Calculated properties

## reaction SiH4* → SiH3* + H* on Si-terminated C54-TiSi2(111) precovered with 3.9 (Cp) per nm², supercell area of 1.82 nm²
harmonic transition-state theory on RPBE//rev-vdW-DF2 results
remark: the layer has a lower arrangement that the search missed; the saddle has no imaginary mode on a rigid slab; the barrier may be too low, as DFT didn't follow the whole path; the reactant is unbound in this method, so this means little
log10 of the forward rate constant in s⁻¹ at 200 °C: -6.5
log10 of the forward rate constant in s⁻¹ at 300 °C: -3.7
log10 of the forward rate constant in s⁻¹ at 400 °C: -1.7

## Al3Ni2 [P-3m1], Br_{i}, alternative low-energy site, Br coordinated by 6 Al and 1 Ni, host Ni displaced off lattice sites, 0.78 Å from the nearest ideal Ni site
r²SCAN results
remark: rough, from a coarse k-mesh
defect relaxation volume: 19.4 Å³